a Si vacancy near the interface of SiO2 on the polar faces of 4H-SiC, 1.3 Å into the 4H-SiC from interface 2, the C face, (000-1), of 4H-SiC against SiO2, at a site bonded to 4 C by HSE06 (remark: one site in one model; the defect moves or rebonds away from this site) -> net spin moment (charge state 0) 0.00 μB, shortest distance across the vacancy, C-C (charge state 0) 1.57 Å